compound & space group & system & method & remark & result \\
\hline
indium gallium zinc oxide (InGaZnO4) & P2/m, No. 10 & Ti incorporated on the Ga sublattice, Ga/Zn row ordering, q = +1 & DFT (r2SCAN) & such values missed their lab check, which had only other elements & Ga 2p EB(defective) − EB(pristine) in the initial-state picture for an atom 3.2 Å from the defect centre 0.52 eV; mean Zn 2p BE shift vs. defect-free bulk in the initial-state approximation (4 atoms 3.3 Å from the defect centre, lower-valued of 2 groups at this distance) 0.43 eV; Zn 2p BE(defective) − BE(pristine), initial state only, 2-atom mean for the higher-valued of 2 kinds of site at 3.3 Å from the defect centre 0.48 eV; initial-state contribution to the Ga 2p XPS binding-energy shift from the pristine crystal, averaged over 2 atoms 3.3 Å from the defect centre 0.38 eV; In 3d EB(defective) − EB(pristine) in the initial-state picture for an atom 3.6 Å from the defect centre 0.33 eV \\
α-cristobalite SiO2(101) with 4.9 single silanols per nm² & - & band of the bend of CH bonded to two C and Ru (mixed with the Si-O stretch of OH bonded to Ru and Si; the 5th highest in wavenumber of 5 such; 7 modes per cell) at the reacting site after the step O-H* + RuCp2 → O-Ru(C5H5)* + CpH, 1.6 nm² cell & DFT-PBEsol & not checked against measurements; the product may have lower forms; rough, from few k-points & in-plane IR intensity per cell (x + y) 280 km/mol \\
clean Ru(0001) surface & - & HfCl4 adsorbed on a full inhibitor layer of hexafluoroacetylacetone (enol) (bound by Hhfac → C5HO2F6* + ½ H2; 2.5 per nm²), 1.57 nm² surface unit cell, gas-phase pressure of 10 Pa & transition-state theory on rev-vdW-DF2//r2SCAN+rVV10 & not checked against measurements; with estimated vibrations & base-10 logarithm of the equilibrium fractional coverage of the intact adsorbate at 250 °C, without reactions -10.5 \\
monoclinic HfO2 & P21/c & Ti on Hf's site next to interstitial H, charge 0, spin 1/2, about C1 symmetry, nucleus: Ti with 7 O at 2.08 to 2.20 Å and 1 H at 2.20 Å, part of the defect and with the most spin & r2SCAN on HSE06 geometries & - & local spin population from Voronoi analysis 0.879 electrons \\
H-covered Si(001)-2×1 & - & reaction SnH4(g) + H* → SnH3* + H2(g) (exchange with a surface group; the molecule's Sn atom gives one of its own H atoms to the leaving group, and takes the surface's) at a surface Si atom, surface cell area 2.36 nm² & transition-state theory on rev-vdW-DF2//r2SCAN+rVV10 & not checked against measurements & log10 r (r in s⁻¹ per free site), from the gas phase at 1 Torr and 400 °C -7.8; log10 r (r in s⁻¹ per free site), from the gas phase at 1 Torr and 600 °C -4.9; log10 r (r in s⁻¹ per free site), from the gas phase at 1 Torr and 800 °C -2.9; log10 r (r in s⁻¹ per free site), from the gas phase at 1 Torr and 1000 °C -1.6; log10 k_ads→TS (k in s⁻¹) at 400 °C 0.5 \\
bare Mo(110) & - & surface Mo atom (bonded to 10 Mo, and to 2 C of the adsorbate; 0.1 Å above the adsorbate-free surface's top heavy atom; one of 3 alike) beside the adsorbed product of the step RuCp2 → Ru(C5H5)* + C5H5*, coverage 0.89 per nm² & r2SCAN on r2SCAN+rVV10 geometries & the product may have lower forms & Q_Bader of Mo (ground state) 0.18 e; Bader charge of Mo with the core hole (hole charge included) -0.26 e; spread of the Mo 3d5/2 initial-state shifts across like atoms (highest minus lowest) 0.21 eV \\